{"formula": "Heusler TmPd2Sn", "xc": "PBEsol+SOC", "density of states within about 0.2 eV of the Fermi level [states/eV per atom]": 2.484, "largest spin moment on one atom [μB]": 1.271, "largest orbital moment on one atom, in size [μB]": 2.469}
{"formula": "Zr10Ga6N(11-20)", "sg": "P-31m, #162", "case": "8.1 Å thick layer", "xc": "BEEF-vdW", "density of states within about 0.2 eV of the Fermi level [states/eV per atom]": 1.084}
{"formula": "Ta2Mn", "sg": "I4/mmm, #139", "xc": "HSE06", "density of states within about 0.2 eV of the Fermi level [states/eV per atom]": 0.275, "mean Fermi velocity [10⁵ m/s]": 7.789}
{"formula": "Au2Ag7Ga2", "sg": "C2/m", "case": "(010) surface, 4.0 Å film", "xc": "vdW-DF-C09", "remark": "doubtful", "density of states within about 0.2 eV of the Fermi level [states/eV per atom]": 0.365}
{"formula": "Hf3CSb(100)", "sg": "Cmcm, #63", "case": "7.0 Å thick layer", "xc": "rev-vdW-DF2", "density of states within about 0.2 eV of the Fermi level [states/eV per atom]": 0.737}
{"formula": "Ta2N", "sg": "P-31m", "case": "(11-20) surface, 5.3 Å film", "xc": "HSE06", "density of states within about 0.2 eV of the Fermi level [states/eV per atom]": 0.664}
{"formula": "RuIr2Co", "sg": "P4/mmm, #123", "xc": "BLYP", "density of states within about 0.2 eV of the Fermi level [states/eV per atom]": 1.136, "mean Fermi velocity [10⁵ m/s]": 4.440, "spin polarisation near the Fermi level [%]": -7.28, "largest spin moment on one atom [μB]": 1.165}
{"formula": "FeCo3", "sg": "I4/mmm", "case": "(100) surface, 5.2 Å film", "xc": "HSE06", "density of states within about 0.2 eV of the Fermi level [states/eV per atom]": 0.246, "spin polarisation near the Fermi level [%]": -25.81, "largest spin moment on one atom [μB]": 3.339}
{"formula": "Zr3C2", "sg": "R-3m", "case": "(11-20) surface, 6.6 Å film", "xc": "LDA", "density of states within about 0.2 eV of the Fermi level [states/eV per atom]": 0.838}
{"formula": "CaNbB4(11-20)", "sg": "P6/mmm, #191", "case": "6.2 Å thick layer", "xc": "HSE06", "density of states within about 0.2 eV of the Fermi level [states/eV per atom]": 0.324}
{"formula": "Pd2AuCu2(001)", "sg": "C2/m, #12", "case": "4.3 Å thick layer", "xc": "WC", "density of states within about 0.2 eV of the Fermi level [states/eV per atom]": 0.541}
{"formula": "HfVGa", "case": "slab model of the (100) surface, thickness: approx. 9 Å, indexing: ordered cell", "xc": "HSE12s", "density of states within about 0.2 eV of the Fermi level [states/eV per atom]": 0.693}